Relaxed structures from a DFT study of Re on Si's site at the 90° Shockley partial in Si (Fd-3m)

They can include metastable forms and reference structures, such as a clean host or a free molecule. Learned potentials proposed many of the starting structures, and made any amorphous part.

The defect in the dipole's cell (ReSi575, net moment 1 μB), relaxed in r2SCAN:
576
Lattice="18.8602 -18.9094 0.0129 21.0645 18.9094 -0.0214 0 0 15.3992" pbc="T T T"
Si 19.64 -16.152 0.017
Si 21.828 -15.355 0.016
Si 15.071 -12.997 0.013
Si 21.738 -12.999 0.006
Si 17.292 -12.203 0.015
Si 23.919 -12.161 0.014
Si 10.546 -9.866 0.015
Si 17.262 -9.839 0.009
Si 23.894 -9.818 0.01
Si 19.486 -9.053 0.003
Si 19.523 -6.695 0.006
Si 26.127 -6.697 0.001
Si 8.259 -5.884 0.01
Si 15.068 -5.896 0.005
Si 21.747 -5.9 0.009
Si 28.34 -5.932 0.023
Si 28.385 -3.586 0.031
Si 15.168 -3.53 0.004
Si 21.854 -3.541 0.009
Si 3.68 -2.759 0.019
Si 17.443 -2.758 0.005
Si 24.089 -2.752 0.002
Si 17.741 -0.407 0.015
Si 1.082 0.395 0.029
Si 19.979 0.399 -0.005
Si 20.26 2.749 0.007
Si 34.016 2.705 0.014
Si 7.339 2.791 0.001
Si 13.744 2.895 0.017
Si 29.333 3.431 0.046
Si 22.511 3.544 0.006
Si 36.225 3.547 0.004
Si 15.954 3.605 0.008
Si 29.362 5.828 0.021
Si 16.015 5.94 0.01
Si 22.617 5.903 0.004
Si 31.609 6.643 -0.002
Si 18.226 6.711 0.004
Si 24.862 6.678 0.007
Si 24.892 9.045 0.004
Si 11.643 9.062 -0.009
Si 18.247 9.057 0.005
Si 13.849 9.825 0.026
Si 20.455 9.849 -0.001
Si 27.128 9.828 0.014
Si 20.421 12.204 -0.004
Si 27.103 12.203 0.001
Si 16.02 12.941 -0.011
Si 22.63 12.994 -0.005
Si 22.536 15.353 -0.007
Si 18.104 16.133 -0.011
Si 3.348 -0.4 0.08
Si 7.629 0.427 0.071
Si 13.826 12.158 0.058
Si 30.598 -2.855 0.157
Si 13.35 0.612 0.263
Si 31.137 -0.611 0.661
Si 11.135 0.616 1.254
Si 33.34 -0.607 1.661
Si 11.72 -3.424 1.806
Si 10.578 2.868 1.76
Si 16.323 -16.149 1.941
Si 18.524 -15.347 1.943
Si 18.419 -12.992 1.936
Si 25.022 -12.959 1.923
Si 13.896 -12.257 1.936
Si 20.628 -12.213 1.932
Si 13.885 -9.866 1.923
Si 20.605 -9.849 1.929
Si 27.186 -9.819 1.908
Si 16.125 -9.062 1.928
Si 29.404 -9.095 1.926
Si 9.432 -9.042 1.943
Si 22.816 -9.028 1.947
Si 29.4 -6.776 1.934
Si 16.161 -6.689 1.94
Si 22.834 -6.681 1.936
Si 9.435 -6.637 1.93
Si 18.405 -5.915 1.922
Si 25.05 -5.906 1.926
Si 11.687 -5.824 1.869
Si 25.143 -3.554 1.929
Si 4.833 -3.535 1.949
Si 18.522 -3.545 1.942
Si 33.749 -2.897 1.928
Si 20.773 -2.75 1.932
Si 14.058 -2.701 1.909
Si 21.048 -0.398 1.914
Si 27.614 -0.427 1.884
Si 23.32 0.391 1.864
Si 37.708 0.401 1.914
Si 23.622 2.741 1.919
Si 4.075 2.757 1.932
Si 16.967 2.755 1.938
Si 32.733 3.384 1.93
Si 19.194 3.547 1.934
Si 25.916 3.49 1.916
Si 6.226 3.607 1.905
Si 12.712 3.73 1.922
Si 32.72 5.8 1.92
Si 19.297 5.902 1.93
Si 25.989 5.867 1.921
Si 12.734 6.037 1.931
Si 14.949 6.739 1.935
Si 21.521 6.697 1.928
Si 8.341 6.768 1.862
Si 28.267 9.028 1.938
Si 14.953 9.066 1.946
Si 21.555 9.057 1.927
Si 17.152 9.848 1.93
Si 23.78 9.845 1.926
Si 17.117 12.191 1.928
Si 23.755 12.21 1.924
Si 19.309 12.988 1.923
Si 25.979 13.008 1.926
Si 19.211 15.338 1.915
Si 21.396 16.142 1.916
Si 21.081 18.501 1.926
Si 31.592 -6.011 2.021
Si 27.36 -2.784 1.958
Si 7.057 -2.707 1.956
Si 14.53 -0.373 2.01
Si 4.479 0.411 2
Si 16.749 0.4 1.962
Si 30.384 2.646 2.031
Si 28.251 6.629 1.96
Si 31.575 -3.687 2.09
Si 6.792 -0.34 2.107
Si 29.811 0.339 2.323
Si 11.234 -0.342 3.462
Si 34.251 0.334 3.678
Si 9.467 3.683 3.695
Si 26.09 -9.069 3.841
Si 12.779 -9.032 3.845
Si 12.793 -6.632 3.824
Si 24.086 -2.747 3.849
Si 10.659 -2.649 3.754
Si 24.301 -0.396 3.825
Si 36.564 -0.419 3.784
Si 1.102 0.404 3.845
Si 26.518 0.375 3.776
Si 33.984 2.7 3.828
Si 13.685 2.783 3.828
Si 22.525 3.54 3.845
Si 36.208 3.526 3.835
Si 22.629 5.904 3.848
Si 9.449 6.008 3.764
Si 24.876 6.683 3.844
Si 24.91 9.059 3.845
Si 20.413 12.194 3.848
Si 27.146 12.251 3.847
Si 22.62 12.984 3.846
Si 22.518 15.341 3.841
Si 18.108 16.145 3.838
Si 19.647 -16.146 3.868
Si 21.834 -15.346 3.869
Si 15.06 -13.018 3.855
Si 21.735 -12.997 3.857
Si 17.286 -12.221 3.858
Si 23.924 -12.194 3.857
Si 10.549 -9.871 3.863
Si 23.892 -9.852 3.861
Si 17.253 -9.841 3.861
Re 19.491 -9.054 3.858
Si 19.524 -6.685 3.853
Si 26.091 -6.741 3.851
Si 28.307 -6.04 3.855
Si 15.055 -5.871 3.864
Si 21.754 -5.881 3.859
Si 8.322 -5.804 3.864
Si 28.331 -3.733 3.864
Si 34.817 -3.612 3.88
Si 15.129 -3.494 3.87
Si 21.862 -3.531 3.854
Si 8.31 -3.389 3.854
Si 3.654 -2.767 3.864
Si 17.424 -2.747 3.868
Si 3.334 -0.407 3.87
Si 17.726 -0.396 3.922
Si 13.431 0.425 3.901
Si 19.997 0.397 3.873
Si 20.273 2.749 3.855
Si 26.988 2.701 3.877
Si 7.294 2.893 3.857
Si 15.902 3.554 3.858
Si 29.357 5.821 3.915
Si 15.992 5.906 3.859
Si 31.609 6.634 3.854
Si 18.208 6.688 3.853
Si 11.641 6.773 3.852
Si 18.237 9.039 3.851
Si 11.637 9.093 3.859
Si 13.855 9.816 3.878
Si 20.445 9.838 3.852
Si 27.15 9.859 3.855
Si 13.84 12.139 3.91
Si 16.019 12.956 3.862
Si 30.465 -2.871 4.026
Si 29.325 3.423 3.979
Si 7.703 0.602 4.123
Si 29.909 -0.619 4.53
Si 9.907 0.607 5.124
Si 27.696 -0.614 5.523
Si 10.445 2.851 5.628
Si 11.711 -3.434 5.739
Si 33.414 -0.432 5.714
Si 37.695 0.393 5.704
Si 8.355 6.748 5.714
Si 21.102 18.509 5.742
Si 16.298 -16.158 5.786
Si 18.506 -15.359 5.792
Si 18.405 -13.002 5.788
Si 25.021 -12.944 5.796
Si 13.942 -12.208 5.782
Si 20.616 -12.229 5.782
Si 20.585 -9.867 5.792
Si 13.916 -9.832 5.77
Si 27.194 -9.828 5.761
Si 22.799 -9.05 5.778
Si 29.399 -9.065 5.795
Si 9.43 -9.048 5.789
Si 16.152 -9.038 5.798
Si 16.181 -6.676 5.78
Si 22.816 -6.706 5.782
Si 29.396 -6.743 5.802
Si 9.434 -6.646 5.785
Si 31.601 -6.002 5.844
Si 18.424 -5.904 5.792
Si 25.027 -5.941 5.776
Si 11.681 -5.832 5.763
Si 4.818 -3.553 5.78
Si 25.092 -3.606 5.779
Si 18.537 -3.542 5.784
Si 27.301 -2.896 5.769
Si 33.704 -2.794 5.784
Si 7.027 -2.71 5.771
Si 14.019 -2.695 5.818
Si 20.786 -2.747 5.781
Si 21.066 -0.398 5.792
Si 4.318 0.406 5.822
Si 16.59 0.406 5.845
Si 23.305 0.405 5.773
Si 16.955 2.749 5.784
Si 4.079 2.77 5.782
Si 23.601 2.754 5.781
Si 19.19 3.539 5.777
Si 25.875 3.528 5.781
Si 32.859 3.507 5.786
Si 6.235 3.63 5.801
Si 12.658 3.584 5.754
Si 12.702 5.929 5.762
Si 19.295 5.898 5.777
Si 25.973 5.893 5.78
Si 32.785 5.881 5.774
Si 14.915 6.695 5.785
Si 21.523 6.688 5.774
Si 28.229 6.664 5.81
Si 14.936 9.035 5.8
Si 21.555 9.048 5.774
Si 28.258 9.049 5.787
Si 17.144 9.816 5.777
Si 23.78 9.833 5.772
Si 17.12 12.158 5.773
Si 23.75 12.198 5.768
Si 19.305 12.987 5.771
Si 25.971 12.992 5.77
Si 19.215 15.344 5.766
Si 21.403 16.146 5.766
Si 31.579 -3.679 5.898
Si 6.527 -0.375 5.883
Si 14.267 -0.334 5.947
Si 30.635 2.678 5.889
Si 31.23 0.37 6.176
Si 9.814 -0.373 7.309
Si 26.778 0.331 7.539
Si 10.408 -2.681 7.596
Si 24.454 -0.409 7.64
Si 34.517 0.371 7.601
Si 9.464 3.676 7.587
Si 9.441 5.999 7.641
Si 19.639 -16.151 7.718
Si 21.828 -15.351 7.718
Si 15.072 -12.996 7.714
Si 21.737 -12.993 7.715
Si 17.293 -12.202 7.716
Si 23.92 -12.158 7.71
Si 10.549 -9.865 7.715
Si 17.266 -9.837 7.718
Si 23.898 -9.816 7.712
Si 12.785 -9.051 7.698
Si 19.489 -9.051 7.723
Si 26.107 -9.036 7.686
Si 12.814 -6.666 7.675
Si 19.523 -6.692 7.715
Si 26.128 -6.697 7.7
Si 8.259 -5.884 7.709
Si 15.07 -5.894 7.706
Si 21.748 -5.899 7.709
Si 28.341 -5.931 7.723
Si 28.385 -3.586 7.731
Si 34.808 -3.634 7.685
Si 8.185 -3.51 7.698
Si 15.169 -3.528 7.705
Si 21.855 -3.541 7.71
Si 3.679 -2.759 7.719
Si 17.443 -2.754 7.708
Si 24.09 -2.751 7.701
Si 17.74 -0.404 7.714
Si 36.726 -0.412 7.663
Si 1.082 0.395 7.729
Si 19.979 0.4 7.696
Si 20.26 2.749 7.706
Si 27.025 2.693 7.667
Si 34.016 2.705 7.714
Si 7.339 2.791 7.701
Si 13.744 2.895 7.716
Si 29.333 3.431 7.746
Si 22.511 3.544 7.706
Si 36.225 3.548 7.704
Si 15.954 3.605 7.707
Si 29.363 5.829 7.721
Si 16.015 5.94 7.709
Si 22.617 5.903 7.704
Si 31.61 6.643 7.698
Si 11.645 6.74 7.683
Si 18.226 6.711 7.703
Si 24.862 6.678 7.707
Si 24.893 9.045 7.703
Si 11.643 9.062 7.691
Si 18.247 9.057 7.705
Si 13.849 9.825 7.726
Si 20.455 9.849 7.698
Si 27.128 9.828 7.714
Si 20.421 12.204 7.696
Si 27.103 12.203 7.701
Si 16.02 12.941 7.689
Si 22.63 12.994 7.695
Si 22.536 15.353 7.692
Si 18.104 16.133 7.689
Si 3.348 -0.4 7.78
Si 7.629 0.428 7.771
Si 13.826 12.158 7.758
Si 30.598 -2.855 7.857
Si 13.35 0.612 7.963
Si 31.136 -0.611 8.361
Si 11.135 0.616 8.954
Si 33.34 -0.606 9.361
Si 11.72 -3.424 9.505
Si 10.578 2.868 9.459
Si 16.324 -16.146 9.641
Si 18.525 -15.345 9.643
Si 18.422 -12.989 9.638
Si 25.022 -12.958 9.621
Si 13.897 -12.255 9.637
Si 20.629 -12.197 9.636
Si 13.892 -9.863 9.63
Si 20.599 -9.842 9.643
Si 27.186 -9.819 9.608
Si 16.132 -9.063 9.64
Si 29.404 -9.095 9.626
Si 9.431 -9.041 9.642
Si 22.805 -9.04 9.637
Si 29.401 -6.776 9.633
Si 16.168 -6.686 9.64
Si 22.835 -6.69 9.633
Si 9.435 -6.637 9.63
Si 18.415 -5.907 9.637
Si 25.051 -5.908 9.626
Si 11.687 -5.824 9.569
Si 25.142 -3.556 9.628
Si 4.834 -3.536 9.648
Si 18.519 -3.543 9.642
Si 33.749 -2.896 9.628
Si 20.77 -2.75 9.631
Si 14.058 -2.7 9.609
Si 21.047 -0.399 9.614
Si 27.613 -0.428 9.584
Si 23.319 0.391 9.564
Si 37.709 0.402 9.614
Si 23.621 2.74 9.619
Si 4.075 2.759 9.633
Si 16.967 2.757 9.637
Si 32.733 3.385 9.63
Si 19.194 3.547 9.634
Si 25.915 3.49 9.615
Si 6.226 3.609 9.604
Si 12.712 3.73 9.621
Si 32.721 5.8 9.62
Si 19.297 5.902 9.629
Si 25.989 5.867 9.621
Si 12.734 6.037 9.631
Si 14.949 6.739 9.635
Si 21.521 6.698 9.628
Si 8.34 6.768 9.561
Si 28.267 9.028 9.637
Si 14.953 9.066 9.646
Si 21.555 9.057 9.626
Si 17.152 9.848 9.63
Si 23.78 9.845 9.625
Si 17.117 12.191 9.627
Si 23.755 12.21 9.623
Si 19.309 12.988 9.622
Si 25.979 13.007 9.626
Si 19.211 15.338 9.614
Si 21.396 16.142 9.615
Si 21.081 18.501 9.625
Si 31.593 -6.011 9.721
Si 27.358 -2.785 9.658
Si 7.057 -2.707 9.656
Si 14.53 -0.372 9.71
Si 4.479 0.412 9.7
Si 16.748 0.402 9.662
Si 30.384 2.645 9.731
Si 28.251 6.628 9.659
Si 31.575 -3.687 9.79
Si 6.792 -0.34 9.806
Si 29.81 0.338 10.023
Si 11.234 -0.341 11.162
Si 34.252 0.336 11.378
Si 9.468 3.684 11.395
Si 26.089 -9.069 11.54
Si 12.774 -9.032 11.546
Si 12.793 -6.632 11.524
Si 24.076 -2.759 11.549
Si 10.659 -2.648 11.453
Si 24.295 -0.404 11.524
Si 36.565 -0.418 11.484
Si 1.103 0.403 11.545
Si 26.513 0.37 11.476
Si 33.986 2.703 11.528
Si 13.685 2.783 11.528
Si 22.524 3.54 11.545
Si 36.21 3.531 11.535
Si 22.629 5.904 11.547
Si 9.448 6.009 11.464
Si 24.876 6.683 11.543
Si 24.91 9.059 11.545
Si 20.413 12.194 11.548
Si 27.146 12.251 11.546
Si 22.62 12.984 11.546
Si 22.518 15.341 11.54
Si 18.108 16.145 11.538
Si 19.647 -16.147 11.568
Si 21.832 -15.344 11.569
Si 15.064 -13.011 11.557
Si 21.734 -12.994 11.56
Si 17.287 -12.214 11.56
Si 23.925 -12.194 11.557
Si 10.546 -9.871 11.562
Si 23.89 -9.851 11.558
Si 17.261 -9.849 11.559
Si 19.485 -9.059 11.559
Si 19.521 -6.7 11.556
Si 26.093 -6.741 11.551
Si 28.308 -6.04 11.554
Si 15.055 -5.871 11.564
Si 21.745 -5.904 11.557
Si 8.322 -5.804 11.563
Si 28.331 -3.733 11.564
Si 34.817 -3.611 11.58
Si 15.129 -3.493 11.57
Si 21.849 -3.549 11.552
Si 8.311 -3.389 11.553
Si 3.655 -2.768 11.563
Si 17.422 -2.741 11.567
Si 3.334 -0.408 11.569
Si 17.724 -0.392 11.622
Si 13.431 0.426 11.601
Si 19.996 0.397 11.572
Si 20.273 2.749 11.555
Si 26.986 2.698 11.577
Si 7.294 2.894 11.556
Si 15.902 3.554 11.558
Si 29.356 5.82 11.615
Si 15.993 5.906 11.56
Si 31.607 6.633 11.553
Si 18.208 6.689 11.553
Si 11.641 6.773 11.552
Si 18.237 9.039 11.55
Si 11.637 9.093 11.56
Si 13.855 9.816 11.578
Si 20.445 9.838 11.552
Si 27.149 9.859 11.554
Si 13.841 12.139 11.61
Si 16.019 12.956 11.562
Si 30.465 -2.871 11.725
Si 29.323 3.421 11.679
Si 7.703 0.603 11.823
Si 29.908 -0.62 12.23
Si 9.907 0.608 12.823
Si 27.694 -0.615 13.222
Si 10.445 2.852 13.327
Si 11.71 -3.434 13.438
Si 33.414 -0.431 13.413
Si 37.696 0.394 13.403
Si 8.355 6.748 13.415
Si 21.102 18.508 13.441
Si 16.299 -16.156 13.485
Si 18.507 -15.358 13.491
Si 18.411 -12.999 13.488
Si 25.021 -12.943 13.497
Si 13.939 -12.207 13.482
Si 20.62 -12.21 13.485
Si 20.586 -9.856 13.479
Si 13.913 -9.831 13.468
Si 27.192 -9.828 13.461
Si 22.791 -9.059 13.481
Si 29.398 -9.065 13.495
Si 9.427 -9.048 13.487
Si 16.149 -9.049 13.481
Si 16.181 -6.682 13.479
Si 22.816 -6.713 13.483
Si 29.397 -6.743 13.502
Si 9.433 -6.646 13.484
Si 31.602 -6.002 13.543
Si 18.426 -5.905 13.48
Si 25.027 -5.943 13.476
Si 11.68 -5.832 13.462
Si 4.818 -3.553 13.479
Si 25.089 -3.608 13.478
Si 18.533 -3.547 13.479
Si 27.299 -2.897 13.468
Si 20.783 -2.75 13.48
Si 33.704 -2.794 13.483
Si 7.027 -2.71 13.47
Si 14.018 -2.695 13.518
Si 21.065 -0.401 13.49
Si 4.319 0.404 13.52
Si 16.59 0.406 13.546
Si 23.304 0.404 13.472
Si 16.955 2.749 13.485
Si 4.08 2.768 13.48
Si 23.6 2.753 13.48
Si 19.19 3.54 13.476
Si 25.874 3.527 13.48
Si 32.858 3.507 13.485
Si 6.235 3.631 13.501
Si 12.658 3.584 13.454
Si 12.702 5.929 13.462
Si 19.295 5.899 13.477
Si 25.972 5.893 13.479
Si 32.783 5.88 13.474
Si 14.915 6.695 13.485
Si 21.523 6.688 13.473
Si 28.228 6.663 13.509
Si 14.936 9.035 13.499
Si 21.555 9.049 13.473
Si 28.256 9.049 13.486
Si 17.144 9.816 13.477
Si 23.781 9.833 13.472
Si 17.12 12.158 13.473
Si 23.75 12.198 13.468
Si 19.305 12.987 13.471
Si 25.971 12.992 13.47
Si 19.215 15.344 13.465
Si 21.403 16.145 13.466
Si 31.579 -3.679 13.597
Si 6.527 -0.375 13.582
Si 14.266 -0.334 13.646
Si 30.635 2.678 13.588
Si 31.23 0.37 13.875
Si 9.814 -0.373 15.009
Si 26.777 0.331 15.238
Si 10.408 -2.681 15.296
Si 24.454 -0.41 15.34
Si 34.517 0.37 15.301
Si 9.464 3.676 15.287
Si 9.441 5.998 15.341
Si 12.78 -9.052 15.392
Si 26.104 -9.036 15.388
Si 12.813 -6.667 15.373
Si 34.808 -3.634 15.384
Si 8.185 -3.511 15.398
Si 36.725 -0.412 15.362
Si 27.025 2.692 15.366
Si 11.645 6.74 15.383
